Calculated properties

CoPdTeO6 [No. 163] / r²SCAN+U / average partial charge on cobalt by Bader partitioning: 1.52 e / average partial charge on palladium by Bader partitioning: 1.52 e / average partial charge on tellurium by Bader partitioning: 3.38 e / average partial charge on oxygen by Bader partitioning: -1.07 e
USe2Br2 [No. 12] / r²SCAN+rVV10 / average partial charge on uranium by Bader partitioning: 2.05 e / average partial charge on selenium by Bader partitioning: -0.42 e / average partial charge on bromine by Bader partitioning: -0.60 e